DFT results

1. Ac2MnFeO6 (Cmmm): r2SCAN+U mean Bader charge (Mn) 1.81 e, mean Bader charge (Fe) 1.89 e, mean Bader charge (Ac) 2.29 e, mean Bader charge (O) -1.38 e
2. ZrRhAs (F-43m): r2SCAN shear modulus 63.6 GPa, Young's modulus 169 GPa, Poisson ratio 0.32, density 7.98 g/cm³, hydrostatic bulk modulus 160 GPa, universal anisotropy index 0.18
3. KBaOF (R3m): r2SCAN + SOC valence spin splitting 17 meV, valence spin splitting coefficient α 0.10 eV Å, conduction spin splitting 0.00 meV, conduction spin splitting coefficient α 0.06 eV Å
4. Na2LiCrF6 (P21/c): r2SCAN+U electron mass (along b) 9.4 m_e, electron mass (at 9° from c) 16 m_e, electron mass (at 9° from the normal to the bc plane) 20 m_e
5. NaLaScSbO6 (Pc): r2SCAN energy of formation -2.8 eV per atom
6. Cs2SrInSb2 (Ibam): r2SCAN+rVV10 daylight through a 10 nm film 48 %, width of hyperbolic range 0.40 eV, mean interband ε2 from 800 to 2500 nm 3.6
7. KOsONBr5 (P-1): r2SCAN+rVV10 net moment 0.0 μB per atom
8. LaGa2Bi (P4/mmm): r2SCAN+rVV10 volume 25 Å³ per atom
9. ErH3 (Fm-3m): r2SCAN colour CIELAB (L*) 69, colour CIELAB (a*) 2, colour CIELAB (b*) 1, colour CIELAB (C*) 3
10. La4Ag2Au5 (P2/m): r2SCAN unscreened plasma energy of free electrons 3.54 eV, least unscreened plasma energy over polarisations 3.37 eV, lowest plasmon 10.68 eV, plasmonic quality −ε1/ε2 at 633 nm 0.67, sunlight absorbed by an opaque piece 37 %, daylight through a 10 nm film 41 %
11. RbMnTiS3 (P-1): r2SCAN electron mass (along a) 0.48 m_e, electron mass (normal to the ab plane) 14 m_e
12. Fe3ZnSb8 (P2/m): r2SCAN net spin moment (with spin-orbit coupling) 0.70 μB per formula unit
13. ScMgPd2Al4 (Amm2): r2SCAN electrons per atom (filled shells, Sc 3d) 1.8, band centre from the Fermi level (filled shells, Sc 3d) -2.00 eV, electrons per atom (filled shells, Pd 4d) 9.3, band centre from the Fermi level (filled shells, Pd 4d) -4.22 eV, electrons per atom (filled shells, Al 3p) 2.4, band centre from the Fermi level (filled shells, Al 3p) -3.19 eV
14. CaLaMnSnO6 (P1): r2SCAN+U mean Bader basin volume (Ca) 11.8 Å³, mean Bader basin volume (La) 17.5 Å³, mean Bader basin volume (Mn) 7.9 Å³, mean Bader basin volume (Sn) 9.6 Å³, mean Bader basin volume (O) 13.0 Å³
15. Na5VO4F2 (Amm2): r2SCAN + SOC valence spin splitting 0.00 meV, conduction spin splitting 0.00 meV
16. CaYbSbI (R3m): r2SCAN+rVV10 permittivity at 633 nm (ε1) 9.0, permittivity at 633 nm (ε2) 2.4
17. KNaSmNbO5 (P4/nmm): r2SCAN (remark: 4f levels left out) gap slope with pressure 14.8 meV/GPa, calculated gap slope with log volume -1.24 eV, calculated least direct gap slope with log volume -1.25 eV, hydrostatic bulk modulus 83.6 GPa
18. Ca3Zn4Sn2 (C2/m): r2SCAN nearest neighbours (Zn–Zn) 2.49 Å, nearest neighbours (Zn–Sn) 2.70 Å, nearest neighbours (Ca–Zn) 3.13 Å
19. C8H7ClFNO (Cc): r2SCAN+rVV10 elastic constant (C11) 16.1 GPa, elastic constant (C12) 17.9 GPa, elastic constant (C13) 11.0 GPa, elastic constant (C22) 27.0 GPa, elastic constant (C23) 5.6 GPa, elastic constant (C33) 23.0 GPa
20. Dy3CuSnSe7 (P63): r2SCAN field gradient Vzz (Cu) 8.30 ×10²¹ V/m², field gradient's asymmetry (Cu) 0.00, quadrupole coupling size (Cu) 44.1 MHz, highest NQR line (Cu) 22.1 MHz, field gradient Vzz (Sn) -2.06 ×10²¹ V/m², field gradient's asymmetry (Sn) 0.00
21. Ca3Pd6In2 (Im-3m): r2SCAN calculated band gap 0.0 eV
22. LaRuSbO (P4/nmm): r2SCAN (remark: metallic, and in good metals electrons carry most of the heat) bulk over shear modulus 2.10, longitudinal sound speed 4.32 km/s, transverse sound speed 2.33 km/s, mean sound speed 2.60 km/s, Debye temperature 285 K, minimum lattice thermal conductivity 0.67 W/(m K)
23. ZrSbSe4 (C2/m): r2SCAN+rVV10 wavelength (dip in reflectance) 500 nm, reflectance (dip in reflectance) 25 %
24. La2Ni2Rh (Immm): r2SCAN (remark: elastically unstable) density 8.46 g/cm³